Relaxed structures from a DFT study of CH2CNCH2 adsorbed on Al/Cu-terminated η2-CuAl(001) (axes b < c < a)

They can include metastable forms and reference structures, such as a clean host or a free molecule. Learned potentials proposed many of the starting structures, and made any amorphous part.

A slab (Al60C3Cu55H4N), relaxed in rev-vdW-DF2 with the first 80 atoms held:
123
Lattice="11.861 0 0 -5.7262 10.3872 0 0 0 27.5" pbc="T T F"
Al 3.222 1.439 6
Cu 5.719 1.651 6.026
Al -0.295 3.516 6
Cu 2.202 3.728 6.026
Al 8.048 5.594 6
Cu -1.315 5.806 6.026
Al 4.531 7.671 6
Cu 7.028 7.883 6.026
Al 1.013 9.749 6
Cu 3.511 9.961 6.026
Al 8.217 1.863 6.053
Al 4.699 3.94 6.053
Al 1.182 6.018 6.053
Al -2.335 8.095 6.053
Al 6.008 10.173 6.053
Cu 1.074 1.818 7.314
Cu 9.417 3.895 7.314
Cu 5.9 5.973 7.314
Cu 2.382 8.05 7.314
Cu -1.135 10.128 7.314
Cu 10.333 1.429 7.399
Cu 6.815 3.507 7.399
Cu 3.298 5.584 7.399
Cu -0.219 7.662 7.399
Cu -3.737 9.739 7.399
Al 5.745 1.694 8.638
Al 2.228 3.772 8.638
Al -1.29 5.849 8.638
Al 7.054 7.926 8.638
Al 3.536 10.004 8.638
Al 2.954 0.985 8.86
Al -0.563 3.063 8.86
Al 7.78 5.14 8.86
Al 4.263 7.217 8.86
Al 0.745 9.295 8.86
Al 0.163 0.276 9.083
Al 8.507 2.353 9.083
Al 4.989 4.431 9.083
Al 1.472 6.508 9.083
Al -2.046 8.586 9.083
Cu 7.436 0.541 10.321
Cu 3.919 2.618 10.321
Cu 0.401 4.696 10.321
Cu -3.116 6.773 10.321
Cu 5.227 8.851 10.321
Cu 4.834 0.152 10.406
Cu 1.317 2.229 10.406
Cu -2.201 4.307 10.406
Cu 6.143 6.384 10.406
Cu 2.625 8.462 10.406
Al 9.552 0.107 11.668
Cu 0.189 0.319 11.694
Al 2.686 0.531 11.72
Al 6.035 2.185 11.668
Cu 8.532 2.397 11.694
Al -0.832 2.608 11.72
Al 2.517 4.262 11.668
Cu 5.015 4.474 11.694
Al 7.512 4.686 11.72
Al -1 6.34 11.668
Cu 1.497 6.551 11.694
Al 3.995 6.763 11.72
Al -4.518 8.417 11.668
Cu -2.02 8.629 11.694
Al 0.477 8.841 11.72
Cu 7.404 0.486 12.982
Cu 3.886 2.564 12.982
Cu 0.369 4.641 12.982
Cu -3.148 6.718 12.982
Cu 5.195 8.796 12.982
Cu 4.802 0.097 13.067
Cu 1.284 2.175 13.067
Cu -2.233 4.252 13.067
Cu 6.111 6.33 13.067
Cu 2.593 8.407 13.067
Al 0.214 0.362 14.305
Al 8.557 2.44 14.305
Al 5.04 4.517 14.305
Al 1.523 6.595 14.305
Al -1.995 8.672 14.305
Al 5.784 1.76 14.533
Al 2.271 3.842 14.526
Al 3.579 10.075 14.511
Al -1.232 5.886 14.558
Al 7.052 7.981 14.558
Al 2.984 1.026 14.722
Al -0.512 3.078 14.722
Al 4.261 7.285 14.749
Al 7.797 5.174 14.8
Al 0.762 9.33 14.761
Cu 10.244 1.279 16.046
Cu -2.901 7.128 15.957
Cu -3.777 9.588 16.012
Cu 6.72 3.36 16.084
Cu 3.219 5.455 16.061
Cu -0.391 7.549 16.131
Cu 7.676 0.962 16.164
Cu 4.176 3.064 16.17
Cu 0.656 5.145 16.175
Cu 5.506 9.285 16.202
Al 0.587 0.969 17.092
Al 8.947 3.082 17.086
Al 5.416 5.172 17.136
Al 1.871 7.218 17.11
Cu 3.024 1.142 17.194
Cu -0.477 3.213 17.199
Al 5.457 1.225 17.262
Al 1.988 3.392 17.294
Cu 4.38 7.378 17.261
Cu 0.796 9.427 17.267
Al 3.295 9.603 17.277
Cu 7.836 5.246 17.368
Al -1.439 5.533 17.48
Al 6.888 7.625 17.479
Al -1.773 9.169 17.585
C -3.29 6.32 18.897
N -3.687 7.598 18.898
C -2.802 8.678 19.314
C -2.017 5.898 19.436
H -3.4 9.558 19.595
H -2.001 4.86 19.792
H -1.437 6.572 20.077
H -2.171 8.398 20.169

A slab (Al60C3Cu55H4N), relaxed in rev-vdW-DF2 with the first 80 atoms held:
123
Lattice="11.861 0 0 -5.7262 10.3872 0 0 0 27.5" pbc="T T F"
Al 3.222 1.439 6
Cu 5.719 1.651 6.026
Al -0.295 3.516 6
Cu 2.202 3.728 6.026
Al 8.048 5.594 6
Cu -1.315 5.806 6.026
Al 4.531 7.671 6
Cu 7.028 7.883 6.026
Al 1.013 9.749 6
Cu 3.511 9.961 6.026
Al 8.217 1.863 6.053
Al 4.699 3.94 6.053
Al 1.182 6.018 6.053
Al -2.335 8.095 6.053
Al 6.008 10.173 6.053
Cu 1.074 1.818 7.314
Cu 9.417 3.895 7.314
Cu 5.9 5.973 7.314
Cu 2.382 8.05 7.314
Cu -1.135 10.128 7.314
Cu 10.333 1.429 7.399
Cu 6.815 3.507 7.399
Cu 3.298 5.584 7.399
Cu -0.219 7.662 7.399
Cu -3.737 9.739 7.399
Al 5.745 1.694 8.638
Al 2.228 3.772 8.638
Al -1.29 5.849 8.638
Al 7.054 7.926 8.638
Al 3.536 10.004 8.638
Al 2.954 0.985 8.86
Al -0.563 3.063 8.86
Al 7.78 5.14 8.86
Al 4.263 7.217 8.86
Al 0.745 9.295 8.86
Al 0.163 0.276 9.083
Al 8.507 2.353 9.083
Al 4.989 4.431 9.083
Al 1.472 6.508 9.083
Al -2.046 8.586 9.083
Cu 7.436 0.541 10.321
Cu 3.919 2.618 10.321
Cu 0.401 4.696 10.321
Cu -3.116 6.773 10.321
Cu 5.227 8.851 10.321
Cu 4.834 0.152 10.406
Cu 1.317 2.229 10.406
Cu -2.201 4.307 10.406
Cu 6.143 6.384 10.406
Cu 2.625 8.462 10.406
Al 9.552 0.107 11.668
Cu 0.189 0.319 11.694
Al 2.686 0.531 11.72
Al 6.035 2.185 11.668
Cu 8.532 2.397 11.694
Al -0.832 2.608 11.72
Al 2.517 4.262 11.668
Cu 5.015 4.474 11.694
Al 7.512 4.686 11.72
Al -1 6.34 11.668
Cu 1.497 6.551 11.694
Al 3.995 6.763 11.72
Al -4.518 8.417 11.668
Cu -2.02 8.629 11.694
Al 0.477 8.841 11.72
Cu 7.404 0.486 12.982
Cu 3.886 2.564 12.982
Cu 0.369 4.641 12.982
Cu -3.148 6.718 12.982
Cu 5.195 8.796 12.982
Cu 4.802 0.097 13.067
Cu 1.284 2.175 13.067
Cu -2.233 4.252 13.067
Cu 6.111 6.33 13.067
Cu 2.593 8.407 13.067
Al 0.214 0.362 14.305
Al 8.557 2.44 14.305
Al 5.04 4.517 14.305
Al 1.523 6.595 14.305
Al -1.995 8.672 14.305
Al -1.257 5.931 14.517
Al 7.093 7.995 14.546
Al 3.582 10.071 14.524
Al 5.806 1.697 14.57
Al 2.22 3.822 14.559
Al -0.583 3.128 14.738
Al 7.81 5.193 14.745
Al 0.806 9.31 14.737
Al 2.964 1.015 14.806
Al 4.297 7.271 14.751
Cu 4.141 2.96 15.922
Cu 6.701 3.392 16.007
Cu 3.241 5.438 16.017
Cu 10.264 1.283 16.058
Cu 0.633 5.159 16.15
Cu -0.324 7.535 16.062
Cu -3.819 9.592 16.108
Cu 7.703 0.975 16.168
Cu -2.884 7.204 16.191
Cu 5.488 9.268 16.196
Al 0.643 1.08 17.049
Al 8.919 3.063 17.075
Al 1.88 7.199 17.101
Al -1.586 9.366 17.119
Cu -0.444 3.237 17.243
Cu 0.847 9.457 17.233
Cu 7.794 5.252 17.252
Al -1.553 5.452 17.288
Cu 4.335 7.304 17.266
Al 6.76 7.44 17.288
Al 3.307 9.598 17.297
Cu 3.091 1.162 17.371
Al 2.044 3.632 17.469
Al 5.212 4.879 17.507
Al 5.665 1.428 17.583
C 3.37 3.177 18.908
N 4.645 3.633 18.89
C 5.682 2.665 19.245
H 6.657 3.167 19.336
C 3.021 1.89 19.415
H 1.965 1.736 19.657
H 3.694 1.321 20.064
H 5.47 2.143 20.19

A slab (Al60C3Cu55H4N), relaxed in rev-vdW-DF2 with the first 80 atoms held:
123
Lattice="11.861 0 0 -5.7262 10.3872 0 0 0 27.5" pbc="T T F"
Al 3.222 1.439 6
Cu 5.719 1.651 6.026
Al -0.295 3.516 6
Cu 2.202 3.728 6.026
Al 8.048 5.594 6
Cu -1.315 5.806 6.026
Al 4.531 7.671 6
Cu 7.028 7.883 6.026
Al 1.013 9.749 6
Cu 3.511 9.961 6.026
Al 8.217 1.863 6.053
Al 4.699 3.94 6.053
Al 1.182 6.018 6.053
Al -2.335 8.095 6.053
Al 6.008 10.173 6.053
Cu 1.074 1.818 7.314
Cu 9.417 3.895 7.314
Cu 5.9 5.973 7.314
Cu 2.382 8.05 7.314
Cu -1.135 10.128 7.314
Cu 10.333 1.429 7.399
Cu 6.815 3.507 7.399
Cu 3.298 5.584 7.399
Cu -0.219 7.662 7.399
Cu -3.737 9.739 7.399
Al 5.745 1.694 8.638
Al 2.228 3.772 8.638
Al -1.29 5.849 8.638
Al 7.054 7.926 8.638
Al 3.536 10.004 8.638
Al 2.954 0.985 8.86
Al -0.563 3.063 8.86
Al 7.78 5.14 8.86
Al 4.263 7.217 8.86
Al 0.745 9.295 8.86
Al 0.163 0.276 9.083
Al 8.507 2.353 9.083
Al 4.989 4.431 9.083
Al 1.472 6.508 9.083
Al -2.046 8.586 9.083
Cu 7.436 0.541 10.321
Cu 3.919 2.618 10.321
Cu 0.401 4.696 10.321
Cu -3.116 6.773 10.321
Cu 5.227 8.851 10.321
Cu 4.834 0.152 10.406
Cu 1.317 2.229 10.406
Cu -2.201 4.307 10.406
Cu 6.143 6.384 10.406
Cu 2.625 8.462 10.406
Al 9.552 0.107 11.668
Cu 0.189 0.319 11.694
Al 2.686 0.531 11.72
Al 6.035 2.185 11.668
Cu 8.532 2.397 11.694
Al -0.832 2.608 11.72
Al 2.517 4.262 11.668
Cu 5.015 4.474 11.694
Al 7.512 4.686 11.72
Al -1 6.34 11.668
Cu 1.497 6.551 11.694
Al 3.995 6.763 11.72
Al -4.518 8.417 11.668
Cu -2.02 8.629 11.694
Al 0.477 8.841 11.72
Cu 7.404 0.486 12.982
Cu 3.886 2.564 12.982
Cu 0.369 4.641 12.982
Cu -3.148 6.718 12.982
Cu 5.195 8.796 12.982
Cu 4.802 0.097 13.067
Cu 1.284 2.175 13.067
Cu -2.233 4.252 13.067
Cu 6.111 6.33 13.067
Cu 2.593 8.407 13.067
Al 0.214 0.362 14.305
Al 8.557 2.44 14.305
Al 5.04 4.517 14.305
Al 1.523 6.595 14.305
Al -1.995 8.672 14.305
Al 5.784 1.76 14.536
Al 2.276 3.838 14.522
Al 3.57 10.077 14.51
Al -1.241 5.881 14.564
Al 7.051 7.966 14.574
Al 2.983 1.028 14.721
Al -0.512 3.077 14.717
Al 4.251 7.28 14.736
Al 7.8 5.178 14.804
Al 0.762 9.329 14.761
Cu 10.239 1.282 16.04
Cu -2.897 7.139 15.984
Cu -3.786 9.594 16.001
Cu 6.722 3.359 16.093
Cu 0.671 5.123 16.144
Cu 3.224 5.45 16.053
Cu -0.384 7.537 16.126
Cu 7.669 0.966 16.171
Cu 4.18 3.062 16.181
Cu 5.472 9.291 16.157
Al 0.578 0.946 17.101
Al 8.961 3.099 17.078
Al 5.434 5.201 17.115
Al 1.86 7.203 17.111
Cu 3.022 1.127 17.197
Cu -0.459 3.192 17.192
Cu 4.348 7.383 17.247
Al 5.452 1.219 17.266
Al 1.992 3.381 17.294
Cu 7.868 5.277 17.346
Cu 0.786 9.421 17.266
Al 3.282 9.607 17.279
Al -1.353 5.524 17.518
Al 6.819 7.707 17.508
Al -1.79 9.134 17.557
C -3.616 7.584 18.922
N -3.308 6.295 18.982
C -2.002 5.845 19.42
C -2.721 8.65 19.354
H -3.251 9.58 19.605
H -2.078 4.852 19.889
H -1.461 6.537 20.079
H -1.984 8.404 20.132

A slab (Al60C3Cu55H4N), relaxed in rev-vdW-DF2 with the first 80 atoms held:
123
Lattice="11.861 0 0 -5.7262 10.3872 0 0 0 27.5" pbc="T T F"
Al 3.222 1.439 6
Cu 5.719 1.651 6.026
Al -0.295 3.516 6
Cu 2.202 3.728 6.026
Al 8.048 5.594 6
Cu -1.315 5.806 6.026
Al 4.531 7.671 6
Cu 7.028 7.883 6.026
Al 1.013 9.749 6
Cu 3.511 9.961 6.026
Al 8.217 1.863 6.053
Al 4.699 3.94 6.053
Al 1.182 6.018 6.053
Al -2.335 8.095 6.053
Al 6.008 10.173 6.053
Cu 1.074 1.818 7.314
Cu 9.417 3.895 7.314
Cu 5.9 5.973 7.314
Cu 2.382 8.05 7.314
Cu -1.135 10.128 7.314
Cu 10.333 1.429 7.399
Cu 6.815 3.507 7.399
Cu 3.298 5.584 7.399
Cu -0.219 7.662 7.399
Cu -3.737 9.739 7.399
Al 5.745 1.694 8.638
Al 2.228 3.772 8.638
Al -1.29 5.849 8.638
Al 7.054 7.926 8.638
Al 3.536 10.004 8.638
Al 2.954 0.985 8.86
Al -0.563 3.063 8.86
Al 7.78 5.14 8.86
Al 4.263 7.217 8.86
Al 0.745 9.295 8.86
Al 0.163 0.276 9.083
Al 8.507 2.353 9.083
Al 4.989 4.431 9.083
Al 1.472 6.508 9.083
Al -2.046 8.586 9.083
Cu 7.436 0.541 10.321
Cu 3.919 2.618 10.321
Cu 0.401 4.696 10.321
Cu -3.116 6.773 10.321
Cu 5.227 8.851 10.321
Cu 4.834 0.152 10.406
Cu 1.317 2.229 10.406
Cu -2.201 4.307 10.406
Cu 6.143 6.384 10.406
Cu 2.625 8.462 10.406
Al 9.552 0.107 11.668
Cu 0.189 0.319 11.694
Al 2.686 0.531 11.72
Al 6.035 2.185 11.668
Cu 8.532 2.397 11.694
Al -0.832 2.608 11.72
Al 2.517 4.262 11.668
Cu 5.015 4.474 11.694
Al 7.512 4.686 11.72
Al -1 6.34 11.668
Cu 1.497 6.551 11.694
Al 3.995 6.763 11.72
Al -4.518 8.417 11.668
Cu -2.02 8.629 11.694
Al 0.477 8.841 11.72
Cu 7.404 0.486 12.982
Cu 3.886 2.564 12.982
Cu 0.369 4.641 12.982
Cu -3.148 6.718 12.982
Cu 5.195 8.796 12.982
Cu 4.802 0.097 13.067
Cu 1.284 2.175 13.067
Cu -2.233 4.252 13.067
Cu 6.111 6.33 13.067
Cu 2.593 8.407 13.067
Al 0.214 0.362 14.305
Al 8.557 2.44 14.305
Al 5.04 4.517 14.305
Al 1.523 6.595 14.305
Al -1.995 8.672 14.305
Al 5.79 1.765 14.526
Al 2.267 3.837 14.535
Al -1.242 5.926 14.516
Al 7.113 7.954 14.543
Al 3.513 10.068 14.566
Al 2.984 1.04 14.745
Al -0.532 3.116 14.739
Al 0.734 9.356 14.742
Al 7.845 5.17 14.75
Al 4.281 7.24 14.804
Cu 5.418 9.206 15.925
Cu 10.297 1.28 16.014
Cu -3.841 9.626 16.022
Cu 6.733 3.375 16.063
Cu 3.206 5.43 16.086
Cu -0.289 7.517 16.063
Cu 7.72 0.982 16.204
Cu 4.168 3.046 16.18
Cu 0.658 5.114 16.177
Cu -2.847 7.231 16.19
Al 8.934 3.074 17.086
Al 5.447 5.212 17.063
Al 1.921 7.264 17.11
Al -1.627 9.294 17.102
Cu -0.478 3.16 17.242
Cu 0.867 9.458 17.238
Cu 3.022 1.104 17.25
Al 5.519 1.301 17.296
Al 1.945 3.284 17.273
Al -1.521 5.448 17.286
Cu 7.854 5.363 17.254
Cu 4.33 7.347 17.377
Al 0.494 0.76 17.522
Al 6.912 7.75 17.456
Al 3.408 9.738 17.553
C 5.751 9.943 18.916
N 6.112 8.656 18.988
C 5.129 7.646 19.306
C 4.407 10.331 19.311
H 9.983 1.029 19.39
H 5.611 6.735 19.683
H 4.331 7.955 19.989
H 3.943 9.803 20.158
